First-principles data

Within r²SCAN, a Zn atom (bonded to 4 O; 3.23 Å from the defect) at an O vacancy holding one H (charge -1; as H on metal; the missing O was bonded to 1 Ga and 3 Zn; nearest metals Zn at 2.0 Å, Ga at 2.0 Å, In at 2.1 Å, Zn at 2.8 Å and Ga at 2.9 Å) in amorphous InGaZnO4 quenched at 3 K/ps (remark: such values missed their lab check; a learned potential made the glass; metals trap two of the electrons, and in HSE06 such forms are almost never as stable as charge +1) is found to have a C_Q (e²qQ/h) of ⁶⁷Zn of 14.7 MHz and an EFG asymmetry parameter η of 0.18.
Within LAK on r2SCAN geometries, a Zn atom (bonded to 4 O; to 5 O without the defect; 2.37 Å from the defect) at an O vacancy holding one H (charge -1; as H on metal; the missing O was bonded to 1 In, 1 Ga and 2 Zn; nearest metals Zn at 1.6 Å, In at 1.6 Å, Zn at 2.1 Å, Zn at 2.4 Å and Ga at 2.9 Å) in amorphous phase of In-Ga-Zn-O with 1:1:4 cation stoichiometry (remark: such values missed their lab check; a learned potential made the glass; it may ionize in a larger cell; metals trap two of the electrons, and in HSE06 such forms are almost never as stable as charge +1) is found to have a C_Q (e²qQ/h) of ⁶⁷Zn of 20.7 MHz.
A Zn atom (bonded to 4 O; 3.83 Å from the defect) at an O vacancy (charge +2; the missing O was bonded to 2 Ga and 1 Zn; nearest metals Ga at 1.7 Å, Zn at 1.9 Å, Ga at 1.9 Å, Zn at 3.3 Å and In at 3.3 Å) in amorphous phase of In-Ga-Zn-O with 1:1:2 cation stoichiometry was studied in r²SCAN (remark: such values missed their lab check; a learned potential made the glass; the structure isn't a minimum in HSE06; includes a lasting rearrangement of the glass), where its C_Q (e²qQ/h) of ⁶⁷Zn equals -11.4 MHz and its EFG asymmetry parameter η equals 0.59.
Within LAK on r2SCAN geometries, a Zn atom (bonded to 4 O; 3.90 Å from the defect) (the lower in coupling of 2 such) at an O vacancy (charge +2; the missing O was bonded to 1 In, 2 Ga and 1 Zn; nearest metals Ga at 2.4 Å, Zn at 2.5 Å, In at 2.5 Å, Ga at 2.8 Å and Ga at 3.6 Å) in amorphous phase of In-Ga-Zn-O with 1:2:1 cation stoichiometry (remark: such values missed their lab check; a learned potential made the glass) is found to have a C_Q (e²qQ/h) of ⁶⁷Zn of -14.9 MHz.
A Zn atom (bonded to 4 O; 3.54 Å from the defect) at an O vacancy holding one H (charge +1; as H on metal; the missing O was bonded to 1 In, 1 Ga and 2 Zn; nearest metals Zn at 2.0 Å, Zn at 2.0 Å, In at 2.5 Å, Ga at 2.9 Å and Ga at 3.2 Å) in amorphous phase of In-Ga-Zn-O with 3:1:2 cation stoichiometry was studied in LAK on r2SCAN geometries (remark: such values missed their lab check; a learned potential made the glass), where its C_Q (e²qQ/h) of ⁶⁷Zn equals -14.5 MHz.
Within r²SCAN, a Zn atom (bonded to 3 O; to 4 O without the defect; 2.59 Å from the defect) at an O vacancy holding two H (charge 0; as two H on metals; the missing O was bonded to 2 In and 2 Zn; nearest metals In at 2.2 Å, In at 2.2 Å, Zn at 2.6 Å, Zn at 3.1 Å and In at 3.7 Å) in amorphous In-Ga-Zn oxide (In:Ga:Zn = 2:1:2) (remark: such values missed their lab check; a learned potential made the glass; the sign means little, as η is near 1) is found to have a C_Q (e²qQ/h) of ⁶⁷Zn of 43.5 MHz and an EFG asymmetry parameter η of 0.95.
Within HSE06 on r2SCAN geometries, a Zn atom (bonded to 4 O; 3.61 Å from the defect) at interstitial H (charge +1; as a hydroxyl; nearest metals Zn at 2.6 Å, Ga at 2.7 Å, Zn at 2.8 Å, Zn at 2.8 Å and In at 2.9 Å) in amorphous In-Ga-Zn oxide (In:Ga:Zn = 5:1:6) (remark: such values missed their lab check; a learned potential made the glass) is found to have a C_Q (e²qQ/h) of ⁶⁷Zn of -17.5 MHz.
Within r²SCAN, a Zn atom (bonded to 5 O at 1.99 to 2.36 Å) in amorphous In-Zn mixed oxide with a molar In-to-Zn ratio of 1:5 (sample 1, generated by quenching, no defect introduced) (remark: such values missed their lab check; a learned potential made the glass) is found to have a C_Q (e²qQ/h) of ⁶⁷Zn of 25.8 MHz and an EFG asymmetry parameter η of 0.50.
Within HSE06 on r2SCAN geometries, a Zn atom (bonded to 4 O; 2.70 Å from the defect) at interstitial H (charge -1; as a hydroxyl; nearest metals In at 2.3 Å, Zn at 2.4 Å, Zn at 2.6 Å, In at 2.7 Å and Zn at 2.7 Å) in amorphous In-Zn mixed oxide with a molar In-to-Zn ratio of 1:3 (remark: such values missed their lab check; a learned potential made the glass; it may ionize in a larger cell; metals trap two of the electrons, and in HSE06 such forms are almost never as stable as charge +1) is found to have a C_Q (e²qQ/h) of ⁶⁷Zn of 25.9 MHz.
Within r2SCAN with semicore states, a Zn atom (bonded to 4 O at 1.92 to 1.98 Å) in amorphous phase of In-Ga-Zn-O with 2:1:3 cation stoichiometry (sample 2, generated by quenching, no defect introduced) (remark: such values missed their lab check; a learned potential made the glass) is found to have a C_Q (e²qQ/h) of ⁶⁷Zn of -12.3 MHz.
Within HSE06 on r2SCAN geometries, a Zn atom (bonded to 4 O; 2.98 Å from the defect) at an O vacancy (charge +2; the missing O was bonded to 1 In and 2 Zn; nearest metals In at 2.1 Å, Zn at 2.3 Å, Zn at 3.0 Å, Ga at 3.3 Å and Zn at 3.4 Å) in amorphous phase of In-Ga-Zn-O with 1:3:6 cation stoichiometry (remark: such values missed their lab check; a learned potential made the glass) is found to have a C_Q (e²qQ/h) of ⁶⁷Zn of 16.2 MHz.
Within HSE06 on r2SCAN geometries, a Zn atom (bonded to 4 O; to 5 O without the defect; 3.30 Å from the defect) at an O vacancy (charge +2; the missing O was bonded to 3 In and 1 Ga; nearest metals In at 2.0 Å, In at 2.4 Å, In at 2.7 Å, Ga at 2.9 Å and In at 3.2 Å) in amorphous phase of In-Ga-Zn-O with 4:2:3 cation stoichiometry (remark: such values missed their lab check; a learned potential made the glass) is found to have a C_Q (e²qQ/h) of ⁶⁷Zn of 21.2 MHz.
A Zn atom (bonded to 4 O; 3.00 Å from the defect) at an O vacancy holding two H (charge 0; as two H on metals; the missing O was bonded to 4 In; nearest metals In at 2.3 Å, In at 2.6 Å, In at 2.6 Å, In at 2.8 Å and Zn at 3.0 Å) in amorphous In-Zn mixed oxide with a molar In-to-Zn ratio of 1:2 was studied in LAK on r2SCAN geometries (remark: such values missed their lab check; a learned potential made the glass), where its C_Q (e²qQ/h) of ⁶⁷Zn equals 17.5 MHz.
A Zn atom (bonded to 4 O; 3.42 Å from the defect) at an O vacancy holding one H (charge +1; as H on metal; the missing O was bonded to 2 In and 1 Zn; nearest metals In at 1.8 Å, Zn at 1.9 Å, In at 2.1 Å, In at 3.3 Å and Zn at 3.4 Å) in amorphous In-Ga-Zn oxide (In:Ga:Zn = 3:1:1) was studied in r²SCAN (remark: such values missed their lab check; a learned potential made the glass; includes a lasting rearrangement of the glass), where its C_Q (e²qQ/h) of ⁶⁷Zn equals 30.8 MHz and its EFG asymmetry parameter η equals 0.48.
Within r²SCAN, a Zn atom (bonded to 4 O; 3.14 Å from the defect) at interstitial H (charge -1; as a hydroxyl; nearest metals Ga at 2.4 Å, Ga at 2.5 Å, In at 2.6 Å, Zn at 3.0 Å and In at 3.1 Å) in amorphous In-Ga-Zn oxide (In:Ga:Zn = 5:1:3) (remark: such values missed their lab check; a learned potential made the glass; it may ionize in a larger cell; metals trap two of the electrons, and in HSE06 such forms are almost never as stable as charge +1; includes a lasting rearrangement of the glass) is found to have a C_Q (e²qQ/h) of ⁶⁷Zn of 11.7 MHz and an EFG asymmetry parameter η of 0.74.
Within LAK on r2SCAN geometries, a Zn atom (neighbours O at 1.92, 2.05, 2.10 and 2.12 Å; nearest metal Ga at 2.76 Å; 2.42 Å from the defect) at an O vacancy (charge +2; the missing O was bonded to 2 Ga and 2 Zn; nearest metals Ga at 2.1 Å, Zn at 2.4 Å, Zn at 2.8 Å, Ga at 3.0 Å and Zn at 3.4 Å) in amorphous Ga-Zn oxide (Ga:Zn = 1:2) (remark: such values missed their lab check; a learned potential made the glass; includes a lasting rearrangement of the glass) is found to have a C_Q (e²qQ/h) of ⁶⁷Zn of 23.2 MHz and an EFG asymmetry parameter η of 0.62.